Calculated properties

We ran HSE06 on K2Sc2TeSeS2 (Cm) (remark: doubtful: it includes the strain energy of another functional's geometry) and found that its energy of mixing ΔE_mix (reference states: KScTeS and KScSeS, both in space group C2/m) is 6.860 meV per atom.